DFT results

TiCoSi in Pnma, No. 62, -2.4% biaxial strain in the (001) plane, other dimensions held by MGGAC → density of states within about 0.4 eV of the Fermi level 0.683 states/eV per atom
BaAg2SiSe2Te2 in Fmm2, No. 42, +3% uniaxial strain along [001] by hybrid DFT (HSE06) → volume 30 Å³ per atom
InSb3S2Te4 in Pm, +1% biaxial strain in the (001) plane by r2SCAN+D3(BJ) → energy relative to the unstrained cell 1.239 meV/atom, mean in-plane stress, positive in tension 0.676 GPa
ordered MgSn0.5Si0.5N2 in I-4, No. 82 by DFT (r2SCAN) → hole mass (harmonic mean over directions) 1.100 m_e
Cs2MnI6 in Fm-3m, No. 225 by vdW-DF2 (remark: doubtful: it includes the strain energy of another functional's geometry) → formation energy -1.4 eV per atom
Co2TiSi2 in I4/mmm, No. 139 by DFT-PBEsol → bulk modulus 196 GPa
Si2H2Cl4 in P21/c, No. 14, +0.5% uniaxial strain along [001] by rVV10 → energy relative to the unstrained cell 0.012 meV/atom, uniaxial stress, positive in tension 0.035 GPa
ordered Ba0.5Ca0.5InBi2 in Imma, No. 74 by PET-OMAD-S (machine-learned potential) → volume 31 Å³ per atom
ordered Cd0.75Mg0.25S0.5Te0.5 in Pmm2, No. 25, +0.8% biaxial strain in the (100) plane by BLYP+D3 → mean electron effective mass 0.11 electron masses
IrPd2 in I4/mmm by DFT (r2SCAN) → calculated band gap 0.0 eV
CoPd3In2 in Cm, No. 8, on the lattice of CoCu3In2 by DFT-PBEsol → density of states within about 0.4 eV of the Fermi level 0.726 states/eV per atom, spin polarisation near the Fermi level -45.11 %, largest spin moment on one atom 1.271 μB
BeCdSnSiP4 in I-4, No. 82 by hybrid DFT (HSE06) → calculated smallest direct gap 2.135 eV
Pd2Cu2Sn in C2/m, No. 12, +2% biaxial strain in the (001) plane by PET-OMat-S (machine-learned potential) → volume 15 Å³ per atom
KSrSb in P4/nmm, No. 129 by DFT-PBEsol → formation energy -0.7 eV per atom
HfCo5 in F-43m, No. 216 by optB86b-vdW → formation energy -0.2 eV per atom
Ca4CoSe5 in R-3m, No. 166 by DFT (r2SCAN) → density 4.197 g/cm³, mean distance to the nearest neighbour 2.876 Å, lattice constant a 4.111 Å, lattice constant c 49.81 Å, mean distance from the Co site to its 6 nearest neighbours 2.716 Å
LaTaP2 in R-3m, No. 166 by PET-MAD-S 1.6 (machine-learned potential) (remark: without LO-TO splitting) → highest zone-center phonon frequency 360 cm⁻¹
SrAg5 in F-43m, No. 216 by PET-OMat-S (machine-learned potential) → shear modulus (Hill average) 14.60 GPa, Young's modulus (Hill average) 40.41 GPa, elastic constant C11 72.99 GPa, elastic constant C12 50.31 GPa, elastic constant C44 17.29 GPa, Poisson's ratio (Hill average) 0.384
SiSe in Fm-3m by BEEF-vdW → energy relative to the Cmc21 structure 443.6 meV/atom
SnGeSi10 in P3m1, No. 156 by hybrid DFT (HSE06) → calculated band gap 0.5 eV
LiNbRuSi in F-43m, No. 216 by DFT (r2SCAN) → mean electron effective mass 0.31 electron masses
FePtPdCu in I-4m2 by MACE-MPA-0 (machine-learned potential) → bulk modulus 192 GPa
Sn2GeTeSe3 in P1, No. 1, P1 order with 46% unlike pairs by PET-OMat-S (machine-learned potential) → volume 28 Å³ per atom
ZnSnCl6 in P-3, No. 147 by DFT (r2SCAN) → mean electron effective mass 0.87 electron masses
ordered In0.2Al0.8Sb0.8As0.2 in I-4, No. 82 by hybrid DFT (HSE06) → volume 29 Å³ per atom
TaCo2 in Fd-3m, No. 227, +1.5% biaxial strain in the (001) plane by hybrid DFT (HSE06) → calculated band gap 0.0 eV
ordered Hf0.25Zr0.75O2 in I-42m, No. 121, -0.75% biaxial strain in the (100) plane by hybrid DFT (HSE06) → calculated smallest direct gap 5.669 eV, median energy of the optical transitions 9.939 eV
MnNi5Ga4 in P4/mmm, at 10 GPa by SOGGA → net magnetic moment 0.4 μB per atom
CaCdGa3 in I-4m2, No. 119 by DFT-PBEsol → formation energy -0.4 eV per atom
Sr2MgPBi in P4/mmm, No. 123 by PET-MAD-S 1.6 (machine-learned potential) → elastic constant C44 21.04 GPa, Poisson's ratio (Hill average) 0.221, longitudinal speed of sound in a polycrystal 4.005 km/s, transverse speed of sound in a polycrystal 2.397 km/s, elastic Debye temperature 246.9 K
ordered Ga0.5Al1.5NP in P3m1, No. 156, -0.75% biaxial strain in the (11-20) plane by HSE12 → calculated band gap 0.3 eV
Pd5Li2Sb in I4/mmm, on the lattice of Pd5Cu2Sb by vdW-DF-cx → calculated band gap 0.0 eV